* LiNbO2 (P6_3/mmc, no. 194), element: O: DFT-r2SCAN mean screening shift of O 1s 1.09 eV
* LuCuO2 (P63/mmc): DFT-r2SCAN mean screening shift of O 1s 1.52 eV
* AuScO2 (R-3m, no. 166): DFT-r2SCAN mean screening shift of O 1s 1.17 eV
* Mn17Fe13O40 (P-1, no. 2): DFT-r2SCAN mean screening shift of O 1s 0.70 eV